interstitial H in amorphous In-W-O with an In/W atomic ratio of 14/1 (+1 charge state, OH with O bonded to In×3 (2.14/2.27/2.31 Å), d(H···O) = 1.64 Å to the next O) was studied in DFT (r2SCAN) (remark: a learned potential made the glass; this method's wavenumbers just missed their lab check), where its O-H stretching vibration wavenumber without anharmonic correction equals 3288 cm⁻¹, its O–H bond length equals 0.985 Å and its q$_{Bader}$(H) equals 0.63 e.

gaseous ScCl2(NEt2)⁻ (doublet, anion of: dichloro(diethylamido)scandium) was studied in ωB97X-D3(BJ), where its Hirshfeld charge of the scandium atom equals 0.21 e, its Hirshfeld charge on each Cl atom equals -0.40 e, its Hirshfeld partial charge on the diethylamino group equals -0.40 e, its Hirshfeld spin population ρ$_{spin}$(Sc) equals 0.91, its Hirshfeld N$_{α}$ − N$_{β}$ for each Cl atom equals 0.02 and its Hirshfeld spin population on the NEt2 ligand equals 0.05.

Within r2SCAN+rVV10, the band of the Si-N stretch of NH2 bonded to Si (3 modes per cell) at the reacting site before the step N-H* + Hf(NMe2)4 → N-Hf(NMe2)3* + HNMe2 on a-Si$_{3}$N$_{4}$ surface (4.3 NH$_{2}$ nm⁻², 4.3 NH nm⁻²) (1.2 nm² per periodic cell) (remark: such values missed their lab check in r2SCAN+rVV10; one small patch, and a learned potential made the glass) is found to have a lowest harmonic normal-mode frequency within the band of 820 cm⁻¹ and an upper end of the band's harmonic frequency range of 835 cm⁻¹.

wurtzite Al$_{0.67}$Sc$_{0.33}$N in which Hf replaces 8.33% of the cations and C replaces 8.33% of the anions (fully relaxed, one Al$_{28}$Sc$_{16}$Hf$_{4}$C$_{4}$N$_{44}$ SQS, uniform switching through the layered hexagonal (P6_3/mmc) structure) was studied in DFT (r2SCAN) (remark: the same calculation in r2SCAN+rVV10 missed its lab check; real films switch at far lower fields), where its theoretical intrinsic coercivity from the steepest slope of the polarization-reversal path, forward equals 10.7 MV/cm and its E$_{c}$,int from the path's maximum slope, backward direction equals 9.2 MV/cm.

Within rev-vdW-DF2, the reaction AlHI* → AlI* + H* on Al/Cu-terminated η2-CuAl(001) (axes b < c < a) (remark: this method missed its lab check) is found to have a forward activation barrier from the adsorbed reactant of 0.67 eV.

the reaction Cu(hfac)(cod)* → Cu(cyclo[CH2CH2CHCHCH2CHCHCH])(hfac)* + H* on Al-terminated θ-CuAl2(001) precovered with 13.7 H per nm² (1.83 nm² cell, cod: 1,5-cyclooctadiene, hfac: hexafluoroacetylacetonate) was studied in harmonic transition-state theory on RPBE//rev-vdW-DF2 (remark: the surface itself rearranges; the layer rearranges into a higher form than its reference, and a lower one may exist; may include a further rebuilding of the surface; any barrier to entering the layer is left out; may be too fast, as any rise to the separated fragments isn't counted), where its decadic logarithm of the reactive sticking coefficient at 300 °C in the absence of blocking by the layer equals -19.2.

Within PBEsol ΔSCF on r2SCAN+rVV10 geometries, a surface Co atom (bonded to 9 Co, and to O of the adsorbate; 0.2 Å above the adsorbate-free surface's top heavy atom; one of 2 alike) beside intact adsorbed O3 on pristine cobalt (0001) substrate (surface coverage 1.19 nm⁻²) (remark: at best metastable, as a reacted form is lower; about the mean of a spin-split line) is found to have a ΔE$_{B}$(Co 2p3/2) relative to the substrate line of 0.06 eV.

Within hybrid DFT (HSE06), a complex of magnesium replacing zirconium and fluorine replacing oxygen (Mg$_\text{Zr}$–F$_\text{O}$) in monoclinic ZrO$_{2}$ (charge 0, spin 1/2, on the O site with 3 Zr at a mean 2.09 Å, about C1 symmetry, nucleus: O with 3 Zr at 2.03 to 2.18 Å, 2.91 Å from the atom with the most spin) (remark: this charge is never the stable one) is found to have a ¹⁷O HFC principal value A$_{ii}$ (lowest in magnitude) of 0.29 MHz, a ¹⁷O principal hyperfine coupling constant (middle by magnitude) of 0.64 MHz, a ¹⁷O HFC principal value A$_{ii}$ (greatest in magnitude) of -13.6 MHz and an A$_{iso}$^core(¹⁷O) of 3.84 MHz.

Within DFT (r2SCAN), a complex of a native nitrogen interstitial and yttrium replacing aluminum (N$_\text{i}$–Y$_\text{Al}$) in w-AlN (charge +3, C1 symmetry, local vibrational mode: the 2nd highest of 2) (remark: the structure may be metastable in r2SCAN) is found to have a fraction of the mode's kinetic energy localized on the defect's N atom of 0.55, a mode kinetic energy fraction on N at 1.42 Å from the defect's N of 0.19, a mode kinetic energy fraction on N at 1.25 Å from the defect's N of 0.17, a modal KE fraction (Al neighbour, 1.89 Å from defect N) of 0.03 and a tilt of the defect N atom's oscillation direction away from the c-axis of 7 degrees.

Within DD-PBE0 on HSE06 geometries, a complex of phosphorus replacing nitrogen and beryllium replacing gallium (P$_\text{N}$–Be$_\text{Ga}$) in wurtzite GaN (space group P6$_{3}$mc) (charge 0, spin 1/2, about Cs symmetry, nucleus: N with 1 Be at 1.73 Å and 3 Ga at 1.96 to 1.97 Å, 2.99 Å from the atom with the most spin, mean of 2 alike) is found to have an a$_{iso}$(¹⁴N) of 9.91 MHz, a dipolar hyperfine coupling T of ¹⁴N (A∥ = A$_{iso}$ + 2T) of 3.92 MHz, an e²Qq/h (¹⁴N) of -0.91 MHz and a Voronoi spin population of the atom of 0.075 electrons.

Within PBEsol on r2SCAN geometries, a single interstitial Ir atom in a-WO$_{3}$ (total charge +3, sample mean over the set of cells) (remark: not checked against measurements; a learned potential made the glass; an electronic state is unsure; a saddle is unconfirmed; the glass settles at the lowest site, which raises the barrier; may be too low, as a lower state was found; a lower path may be missing) is found to have an E$_{m}$ for migration 10 Å away from the lowest-energy site of 3.40 eV.

Within r2SCAN molecular dynamics, one impact of a neutral 50 eV Ar atom on Si(100)-(2×1), with one F on each dimer atom (incident at 75° from the normal, on a line that passes 0.63 Å from F 1.5 Å above the top and 1.83 Å from F 1.5 Å above the top, slab at 0 K, depths below the host's highest atom, negative above it) (remark: one trajectory, not a mean) is found to have a kinetic energy of the target slab 142.5 fs into the simulation of 11.21 eV, a kinetic energy of the target slab 183.2 fs into the simulation of 8.98 eV and a kinetic energy of the target slab 556.9 fs into the simulation of 4.17 eV.

The reaction O-H* + WF6 → O-WF5* + HF (first ligand exchange) on OH- and H-covered GaAs(110), each outermost Ga bearing one OH and each outermost As one H (in-plane supercell area 1.35 nm²) was studied in r2SCAN+rVV10 (remark: this method missed its lab check on barriers), where its activation barrier from the adsorbed state equals 0.99 eV, its transition state energy with respect to the isolated reactants equals -0.19 eV, its reverse activation energy from the adsorbed products equals 1.32 eV and its overall energy barrier including desorption (largest rise from any state to a later one) equals 0.99 eV.

Within DFT (r2SCAN), copper replacing titanium (Cu$_\text{Ti}$) in rutile TiO$_{2}$ (space group P4$_{2}$/mnm) (spin magnetic moments of 1 and 0 μB in charge states -2 and -3, respectively) (remark: depends on the cell's size; the host also self-traps holes; such barriers missed their lab check, and real ones can be far lower) is found to have a non-radiative hole-capture barrier by Marcus theory, starting from charge state -3 of 0.53 eV.

Within r2SCAN+rVV10, NF$_{3}$/r-SnO$_{2}$(110) (clean) (coverage 0.78 per nm², reacted: split into NO (with O from the surface, unbound) and 3 × F (on Sn), 3 F-N bonds opened) (remark: not checked against measurements; depends on the slab's thickness; other products may be lower) is found to have an energy of reactive adsorption from the gas phase, negative for exothermic adsorption of -6.47 eV.

Within r2SCAN+rVV10, an O atom (in OH; bonded to H, and to 2 Cu of the surface) of the adsorbed product of the step H2O → OH* + H* (H2O dissociates at a bond to H) on pristine copper (110) substrate (surface coverage 0.93 nm⁻²) (remark: the product may have lower forms) is found to have an O–H bond length of 0.97 Å, a r(O_ads–Cu_surf) of 1.92 Å and a vertical distance above the highest heavy atom of the adsorbate-free surface of 1.5 Å.

Within optB86b-vdW on r2SCAN geometries, Cd migration by the vacancy mechanism in Ta2C (space group P-3m1) (on Ta's site, paired with a vacancy of Ta) (remark: the same calculation in r2SCAN missed its lab check) is found to have an E$_{a}$ for diffusion at constant c$_{v}$ of 2.70 eV.

a 4-layer stack of MoSi2N4 in AbBcBbA BcCaCcB CaAbAaC AbBcBbA stacking (stacking listed bottom to top, anions in uppercase) was studied in rev-vdW-DF2 (remark: not checked against measurements; this method probably binds layers somewhat too strongly), where its binding energy per interface between layers equals 22.92 meV/Å^2.

Within rev-vdW-DF2//r2SCAN+rVV10, the reaction O-H* + O-SiH(NMe2)2* → (O)2SiH(NMe2)* + HNMe2 (later ligand exchange; following O-H* + SiH(NMe2)3 → O-SiH(NMe2)2* + HNMe2; the grafted Si is bonded to one O of the surface) on hydroxylated monoclinic HfO$_{2}$(001), with 7.6 bridging OH per nm² (A$_{cell}$ = 1.06 nm²) (remark: r2SCAN+rVV10 missed its lab check on barriers; a higher saddle may lie on the way; a lower path may exist; the path ends above the lowest product, and the step's own rise may be far lower) is found to have an overall energy barrier including desorption (largest rise from any state to a subsequent one) of 0.92 eV.

Within DFT (r2SCAN), an In atom (bonded to 5 O; 3.55 Å from the defect) at an O vacancy (charge 0; the missing O was bonded to 2 In and 1 Ga; nearest metals In at 1.9 Å, In at 2.1 Å, Ga at 2.2 Å, In at 3.6 Å and In at 3.6 Å) in indium gallium oxide (amorphous, 2 In per 1 Ga) (remark: not checked against measurements; a learned potential made the glass; it may ionize in a larger cell; with the core hole its sign may differ) is found to have an initial-state In 1s core-level binding energy shift relative to the In average in the defect-free film of 0.00 eV and an In 1s BE shift (initial state only, same atom, defective minus pristine) of 0.02 eV.

An In atom (neighbours O at 2.11, 2.13, 2.14, 2.18 and 2.23 Å; nearest metal Ga at 2.95 Å; 4.95 Å from the defect) at an O vacancy with one H 2.3 Å away (charge 0; as H on metal; the missing O was bonded to 2 Ga and 1 Zn; the metals nearest to the vacant site are Ga at 1.6 Å, Zn at 2.6 Å, Ga at 2.9 Å, Zn at 3.4 Å and Ga at 3.4 Å) in amorphous phase of In-Ga-Zn-O with 2:3:1 cation stoichiometry was studied in HSE06 on r2SCAN geometries (remark: not checked against measurements; a learned potential made the glass; this method's Ga and In couplings were 30 to 70% too small in two measured radicals; the isotropic part lacks core polarization; this form is never the stable one in HSE06), where its a$_{iso}$(¹¹⁵In) equals 251 MHz, its smallest-magnitude principal value of the ¹¹⁵In hyperfine tensor equals 246 MHz, its principal hyperfine parameter A$_{ii}$ of ¹¹⁵In (second largest in magnitude) equals 246 MHz and its principal value of A(¹¹⁵In) with the largest magnitude equals 260 MHz.

an As vacancy near the interface of Al2O3 on Ga-terminated GaAs(001) (7.6 Å into the GaAs from interface 1, the upper cation-terminated (001) face of GaAs against Al2O3, at a site bonded to 4 Ga) was studied in HISS (remark: one site in one model; the defect moves or rebonds away from this site; not converged with the cell's size; the same calculation in HSE06 missed its lab check), where its effective U for charge state -1 equals 0.46 eV and its effective U for charge state -2 equals -0.73 eV.

A complex of sulfur replacing oxygen and hafnium replacing silicon (S$_\text{O}$–Hf$_\text{Si}$) in α-quartz SiO$_{2}$ (space group P3$_{2}$21) (charge -1, spin 1/2, about C1 symmetry, nucleus: O with 1 Si at 1.59 Å and 1 Hf at 1.94 Å, 1.94 Å from the atom with the most spin) was studied in r2SCAN on HSE06 geometries (remark: this charge is never the stable one; in a test radical the isotropic part was over 25% off the all-electron value), where its ¹⁷O A$_{iso}$ equals -11.7 MHz and its anisotropic part b of the ¹⁷O hyperfine interaction (A∥ = a$_{iso}$ + 2b) equals -1.58 MHz.

Within r2SCAN on r2SCAN+rVV10 geometries, an F atom (in F5W; bonded to W) of the adsorbed product of the step N-H* + WF6 → N-WF5* + HF on fully NH-covered TiN(111), with NH on the N sites that continue the bulk lattice (surface coverage 1.08 nm⁻²) (remark: an idealized termination; the product may have lower forms) is found to have an atoms-in-molecules (AIM) charge on F in the ground state of -0.65 e.